Calculated properties

clean Ru(0001), surface Ru atom (bonded to 9 Ru, and to N, Co and C of the adsorbate; level with the adsorbate-free surface's top heavy atom) beside intact adsorbed Co(CO)3(NO), surface coverage 0.99 nm⁻² by r²SCAN on r²SCAN+rVV10 geometries (remark: partly dissociated, with a bond stretched by over 18%) => net Bader charge of the ruthenium atom in the ground state 0.18 e, Bader charge on core-ionised Ru, counting the hole's positive charge -0.12 e
Ru(0001)/amorphous SiO2/Ru(0001) with an excess of 1.1 O atoms nm⁻², Ru atom (bonded to 1 Si at 2.50 Å and 11 Ru at 2.61 to 2.76 Å; bonded to the added Si; 2.1 Å into the electrode from the electrode's outer plane) at Si on Ru's site (in the electrode's outer plane) in a stack by r2SCAN (remark: one small model of the interface) => ground-state net Bader charge on the ruthenium atom -0.04 e